First-principles data

[PBEsol on r2SCAN+rVV10 geometries] isolated slab with 5 metal-atom layers built from bulk ferroelectric Pca21 HfO₂ in the (111) orientation, c as the polar axis, biaxial strain of -1.5%, OH⁻/H⁺ adsorbed on the positive/negative polar surfaces, 1 each per 44 Å² (remark: not checked against measurements): specific surface energy (mean of both faces, relative to the equally strained crystal and free H2O at 0 K) = 0.9 J/m², energy relative to the bulk monoclinic (P21/c) phase without strain and free H2O at 0 K = 325.9 meV per cation, excess energy of the equally strained parent bulk over the zero-strain bulk monoclinic polymorph (P21/c) = 80.0 meV per cation, ΔE per surface charge pair added by H₂O uptake, vs. the bare slab (negative if favorable) = -2.505 eV
[r2SCAN+rVV10] Si(110) surface with each topmost Si atom bonded to one H atom, etch step (*Si)(*SiH)SiF2 + HF(g) → (*Si)SiF3 + *SiH2 (HF breaking the Si-Si chain bond; once the site has reacted with 1 HF), lateral cell size: 1.25 nm² (remark: its k-points omit Γ, so the gap may be too wide): position of the slab's highest filled level prior to reaction, with the vacuum level set to zero = -5.50 eV, vacuum-aligned LUMO level of the starting slab = -3.45 eV
[RPBE] Si dangling bond with three Si back-bonds in the near-interface region of Si(001) covered by HfO₂, 0.6 Å into the Si from interface 1, the upper (001) face of Si against HfO2, total charge 0, reaction: Si-H → bare Si + H in a nearby bond (remark: one path at one site in one model; the products have a lower arrangement; the same calculation in HSE06 missed its lab check): reverse reaction barrier = 0.46 eV, reaction energy (negative = exothermic) = 1.68 eV
[RPBE//rev-vdW-DF2] the reaction NH* + O* → OH* + N* on Al-terminated θ-CuAl2(001) (remark: not checked against measurements): ΔE of reaction with adsorbates at infinite separation = 1.24 eV
[RPBE//r2SCAN+rVV10] O/NiAl(110) with 26.0 O atoms nm⁻² adsorbed on the originally clean surface, reaction 1/2 O2(g) → O(surface), in-plane supercell area: 0.92 nm2 (remark: r2SCAN+rVV10 missed its lab check; a rebuilt layer, which a real surface needn't reach): ΔE_r averaged over coverage from 0 to this value = -3.38 eV, mean ΔE_rxn from 17.3 nm⁻² up to this coverage = -3.12 eV
[DFT-LDA] monoclinic Hf₀.₂₅Zr₀.₇₅O₂ (P21/c) alloyed with Ce at 6.25% of the metal sites, fully relaxed Zr₂₃Hf₇Ce₂O₆₄ supercell, one special quasi-random structure (remark: not checked against measurements): mean high-frequency relative permittivity = 5.37
[r2SCAN meta-GGA] bcc Mo(110) / MnP-type NiSi(010) junction, layers listed bottom to top, 12:3 commensurate supercell, up to 1% strain, close-packed directions misaligned by 22° between successive crystals (remark: an idealized interface): bottom Mo net Bader charge per unit interface area = 2.4 e/nm², net charge per unit area of the upper NiSi from Bader analysis = -2.4 e/nm²
[ωB97M-V//ωB97X-D3(BJ)] gas-phase dissociative electron attachment e⁻ + SiH2(OSiMe3) → SiH(OSiMe3)⁻ + H (remark: not checked against measurements): reaction threshold energy from thermochemistry at 0 K = 1.85 eV
[r2SCAN on PBEsol geometries] CoSi₂ (space group Fm3̄m), randomly placed C atoms on Si sites, concentration 9% on the silicon sublattice, 5.8 per 100 sites overall (remark: many defects may have changed form on relaxing; not fully relaxed): density of states at the Fermi level = 0.26 states/(eV atom)
[HSE06 ΔSCF on r2SCAN+rVV10 geometries] hydroxylated anatase TiO₂(001) surface (4.7 terminal OH/nm²), surface Ti atom (bonded to 5 O, and to N of the adsorbate; 1.4 Å below the adsorbate-free surface's top heavy atom) beside reacted Hf(NMe2)4 (turned into C8H25HfN4 (with H from the slab, on O and Ti)), areal coverage of 0.78 per square nanometer (remark: its lab check passed, but had no case like this; the real surface's full reconstruction is left out; its calibration, in a metal, may not carry over; other products may be lower; less sure, as electrons probably drifted into a level that the hole pulls down; less sure for a transition metal in a compound): Ti 2p3/2 XPS binding energy referred to the vacuum level of the surface before adsorption and calibrated to a single measured peak = 463.37 eV
[vdW-DF2] imidazole adsorbed on bare Mo(110), coverage 0.89 × 10¹⁴ cm⁻², molecular state (remark: the same calculation in r2SCAN+rVV10 missed its lab check): adsorbate binding energy E_b (more negative = stronger binding) = -1.04 eV
[LAK on r2SCAN geometries] amorphous In-Zn oxide (In:Zn = 2:1), O atom (bonded to 1 In and 2 Zn at 1.94 to 2.05 Å), defect-free, quenched sample 2 (remark: such values missed their lab check; a learned potential made the glass): ¹⁷O quadrupole coupling C_Q (eQV_zz/h) = -4.75 MHz